Crystal; Space group; Case; Theory; Remark; Defect formation enthalpy with the Fermi energy at midgap [eV]
scheelite-type HfGeO4; -; point defect Hf_Ge, under the most favorable growth conditions for the defect; r2SCAN with HSE06 band edges; further charges may be stable; 0.65
hexagonal YInO3; P63cm; point defect Cl_O, Wyckoff 6c, x = 0.36, y = 0, z = 0.44, in the chemical potential limit that most favors the defect; r2SCAN with HSE06 band edges; further charges may be stable; 0.50
SrBi2O6; P-31m; point defect O_i, equilibrated with the crystal's decomposition phases; r2SCAN with HSE06 band edges; -; 0.78
BaSbO2Cl; Cmcm; point defect Ba_Sb, under the most favorable growth conditions for the defect; r2SCAN with HSE06 band edges; further charges may be stable; 0.93
YInF6; Fm-3m; point defect Mg_In, under the most favorable growth conditions for the defect; r2SCAN with HSE06 band edges; further charges may be stable; 0.21
Ta2O3(TeO3)2; P21/c; point defect W_Ta, Wyckoff 4e, fractional coordinates (0.37, 0.0, 0.6), defect formation energy minimized over allowed chemical potentials; r2SCAN with HSE06 band edges; further charges may be stable; -0.24
PdTiO4; I41md; point defect Al_Ti, equilibrated with the crystal's decomposition phases; r2SCAN with HSE06 band edges; further charges may be stable; 0.45
Y6SeO12; R-3; point defect Hf_Y, equilibrated with the crystal's decomposition phases; r2SCAN with HSE06 band edges; further charges may be stable; 0.58
t-ZrO2; -; point defect W_i, under the most favorable growth conditions for the defect; r2SCAN with HSE06 band edges; further charges may be stable; 2.88
CdPtGeO5; C2/c; point defect Li_Cd, equilibrated with the crystal's decomposition phases; r2SCAN with HSE06 band edges; further charges may be stable; 0.11
Ba2SrO3; Immm; point defect La_Ba, under the most favorable growth conditions for the defect; r2SCAN with HSE06 band edges; further charges may be stable; -1.51
X2-Y2SiO5; -; point defect As_Si, under the most favorable growth conditions for the defect; r2SCAN with HSE06 band edges; -; 0.51
AlF3; P4/nmm; Si on Al's site, site 2c at 0.25 0.25 0.09, in the growth that favours it most; r2SCAN with HSE06 band edges; -; -0.18
SrGeO3; P-1; point defect As_Ge, 2i site at (0.24, 0.2, 0.86), under the growth conditions most favorable for the defect; r2SCAN with HSE06 band edges; -; 0.20
Sr3InRhO6; R-3c; point defect Mg_In, under the most favorable growth conditions for the defect; r2SCAN with HSE06 band edges; further charges may be stable; -0.34
BaSi2O5; Pnma; Nd on Ba's site, in the growth that favours it most; r2SCAN with HSE06 band edges; further charges may be stable; -0.25
Ba2(BO3)Br; P-3m1; point defect Br_O, under the most favorable growth conditions for the defect; r2SCAN with HSE06 band edges; -; 1.68
SrGaTaO5; C2/c; point defect Ta_Ga, under the most favorable growth conditions for the defect; r2SCAN with HSE06 band edges; further charges may be stable; -0.86
Pb2ZrTiO6; R3m; point defect Al_Ti, under the most favorable growth conditions for the defect; r2SCAN with HSE06 band edges; -; 0.04
Bi12TiO20; I23; point defect Al_Ti, under the most favorable growth conditions for the defect; r2SCAN with HSE06 band edges; -; 0.27
BaPd(SO4)2; C2/m; point defect La_Ba, under the most favorable growth conditions for the defect; r2SCAN with HSE06 band edges; further charges may be stable; 0.84
CdZnSe2; Pmn21; point defect Mn_Zn, under the most favorable growth conditions for the defect; r2SCAN+rVV10 with HSE06 band edges; further charges may be stable; 0.04
fergusonite HoTaO4; C2/c; point defect Mg_Ho, under the most favorable growth conditions for the defect; r2SCAN with HSE06 band edges; -; 0.58
Wadsley–Roth Nb9O21(PO4); I-4; point defect Ti_Nb, at (0.11, 0.22, -0.01), Wyckoff 8g, synthesis conditions most conducive to this defect; r2SCAN with HSE06 band edges; By its imaginary polar vibration the perfect crystal would distort at 0 K, and these numbers are for the undistorted form; 0.89